Calculated properties

With r2SCAN+SOC, we obtain for Ti6AgAl (space group P-6m2) a formation energy of -0.08 eV/atom. Calculations on Ni2GaAl (space group Fm-3m) with DFT-LDA yield a lowest optical phonon at the zone centre (negative if imaginary) of 162.1 cm⁻¹. With DFT-LDA, we obtain for PdNiSn (space group P4/nmm) a volume of 15.2 Å³/atom. With HSEsol, we obtain for FeSb2 (space group I4/mcm) a density of states within about 0.2 eV of the Fermi level of 0.343 states/eV per atom, a spin polarisation near the Fermi level of 17.46 % and a largest spin moment on one atom of 3.124 μB. Calculations on KGaC2O6 (space group R-3) with SevenNet-0 (machine-learned potential) yield an elastic constant C44 of 15.76 GPa, a Poisson's ratio (Hill average) of 0.274, a longitudinal speed of sound in a polycrystal of 5.287 km/s, a transverse speed of sound in a polycrystal of 2.949 km/s and an elastic Debye temperature of 421.9 K. Calculations on Ga3NAs2 (space group P3m1) (at 1.5 GPa) with GGA-PBEsol yield a density of states within about 0.2 eV of the Fermi level of 0.095 states/eV per atom, a Drude plasma energy (mean over directions) of 1.671 eV, a Drude plasma energy (in the basal plane) of 1.852 eV, a Drude plasma energy (along c) of 1.233 eV, a resistivity times mean free path, ρλ (mean over directions) of 82.56 10⁻¹⁶ Ω m² and a resistivity times mean free path, ρλ (in the basal plane) of 68.98 10⁻¹⁶ Ω m². With r2SCAN+D3(BJ)-ATM, we obtain for FrOsF6 (space group R-3m) (+1% biaxial strain in the (10-10) plane) a volume of 19.5 Å³/atom. With HSE06 hybrid DFT, we obtain for Ag2Bi2SeSF4 (space group Amm2) a formation energy of -1.36 eV/atom. With GGA-PBEsol, we obtain for MgZnO2 (space group P-3m1) (+0.5% uniaxial strain along [0001]) an energy relative to the unstrained cell of 0.173 meV/atom and a uniaxial stress, positive in tension of 1.380 GPa. With HSE06 hybrid DFT, we obtain for Ba2CdCu (space group R3m) (on the lattice of Ba2AgCu) a density of states within about 0.2 eV of the Fermi level of 0.781 states/eV per atom and a mean Fermi velocity of 4.130 10⁵ m/s. With r2SCAN meta-GGA, we obtain for RbTaSe2 (space group P-6m2) a formation energy of -1.02 eV/atom. With GGA-PBEsol, we obtain for chalcopyrite AgInS2 (space group I-42d) (-4.5% biaxial strain in the (001) plane, other dimensions held) an energy relative to the unstrained cell of 46.17 meV/atom and a mean in-plane stress, positive in tension of -7.521 GPa.